formula  functional  remark  result
orthorhombic Sr3As4 (110)/loellingite FeAs2 (101) stack, fit 2  r2SCAN+rVV10  -  separation work 1.25 J/m^2; minimum distance across the interface d_min 2.38 Å; interfacial dipole -1.44 eV
D03 Fe3Si (111)/trigonal La2O2Se (0001) stack  r2SCAN+rVV10  this method failed a lab check: work of separation  separation work 2.51 J/m^2
rhombohedral Sb2Te3 (0001)/trigonal HfS2 (0001) stack, fit 2  r2SCAN+rVV10  -  separation work 0.268 J/m^2; minimum distance across the interface d_min 3.51 Å; interfacial dipole -0.725 eV
β-KBiS2 (10-14)/cubic InP (100) stack, fit 2  r2SCAN+rVV10  -  separation work 0.713 J/m^2; minimum distance across the interface d_min 2.73 Å; interfacial dipole -1.37 eV
C2/m Ni3Sn4(20-1) on Pnma ZrPtGe(001), fit 2  r2SCAN+rVV10  -  separation work 2.61 J/m^2; minimum distance across the interface d_min 2.36 Å; ΔΦ (Ni3Sn4 relative to ZrPtGe) -0.103 eV
cubic KTaO3 (110)/cubic SrF2 (110) stack  r2SCAN+rVV10  -  separation work 0.894 J/m^2; minimum distance across the interface d_min 2.45 Å; interfacial dipole 1.50 eV
β-Zr2N2S (0001)/hexagonal YCuO2 (11-20) stack  r2SCAN+rVV10  -  separation work 1.48 J/m^2; minimum distance across the interface d_min 2.13 Å; interfacial dipole 2.02 eV
tetragonal Sr2TiO4 (110)/monoclinic MgWO4 (010) stack  r2SCAN+rVV10  -  separation work 0.995 J/m^2; minimum distance across the interface d_min 1.95 Å; interfacial dipole -0.550 eV
Pm-3m SrHg(111) on P-3m1 Sb2Te(0001)  r2SCAN+rVV10  -  separation work 1.71 J/m^2; minimum distance across the interface d_min 2.92 Å; ΔΦ (SrHg relative to Sb2Te) -1.83 eV
cubic TiC (100)/monoclinic BiSe2 (10-1) stack  r2SCAN+rVV10  this method failed a lab check: work of separation  separation work 1.03 J/m^2
hexagonal Zr (0001)/tetragonal CoPt (001) stack  r2SCAN+rVV10  -  separation work 5.50 J/m^2; minimum distance across the interface d_min 2.69 Å; ΔΦ (Zr relative to CoPt) -0.780 eV
cubic ZnSe (110)/cubic Mg3NF3 (100) stack  r2SCAN+rVV10  -  separation work 0.451 J/m^2; minimum distance across the interface d_min 2.12 Å; interfacial dipole 1.64 eV
cubic Nb3Ge (100)/orthorhombic Bi2TeO6 (010) stack  r2SCAN+rVV10  this method failed a lab check: work of separation  separation work 3.74 J/m^2
cubic PbS (100)/PbFCl-type LaSF (001) stack  r2SCAN+rVV10  -  separation work 0.961 J/m^2; minimum distance across the interface d_min 2.74 Å; interfacial dipole -1.08 eV
cubic PbS (110)/cubic InAs (110) stack, fit 3  r2SCAN+rVV10  -  separation work 0.944 J/m^2; minimum distance across the interface d_min 2.58 Å; interfacial dipole -0.555 eV
cubic ZnS (110)/orthorhombic Ta3N5 (001) stack, fit 2  r2SCAN+rVV10  -  separation work 1.43 J/m^2; minimum distance across the interface d_min 1.97 Å; interfacial dipole 0.978 eV
I-42d CaGeN2(110) on P-3m1 Pr2O3(0001)  r2SCAN+rVV10  -  separation work 1.42 J/m^2; minimum distance across the interface d_min 1.91 Å; interfacial dipole -0.292 eV
hexagonal MoTe2 (0001)/cubic PbSe (100) stack  r2SCAN+rVV10  -  separation work 0.395 J/m^2; minimum distance across the interface d_min 3.76 Å; interfacial dipole 0.0268 eV
rock-salt KI (100)/cubic Ge (111) stack, fit 2  r2SCAN+rVV10  -  separation work 0.363 J/m^2; minimum distance across the interface d_min 3.03 Å; interfacial dipole -1.73 eV
orthorhombic Sb2Se3 (100)/tetragonal SnO2 (100) stack  r2SCAN+rVV10  -  separation work 0.334 J/m^2; minimum distance across the interface d_min 2.27 Å; interfacial dipole -1.04 eV
marcasite-type NiSb2 (010)/SiC (110) (F-43m) stack  r2SCAN+rVV10  this method failed a lab check: work of separation  separation work 2.08 J/m^2
hexagonal C (0001)/hexagonal Co (0001) stack  r2SCAN+rVV10  -  separation work 0.532 J/m^2; minimum distance across the interface d_min 2.27 Å; ΔΦ (C relative to Co) -0.744 eV
monoclinic Nb2O5 (100)/tetragonal Ba2ZrO4 (110) stack  r2SCAN+rVV10  -  separation work 1.43 J/m^2; minimum distance across the interface d_min 1.95 Å; interfacial dipole 2.00 eV
layered LiNbO2 (0001)/tetragonal MgF2 (100) stack  r2SCAN+rVV10  -  separation work 0.365 J/m^2; minimum distance across the interface d_min 1.93 Å; interfacial dipole -1.13 eV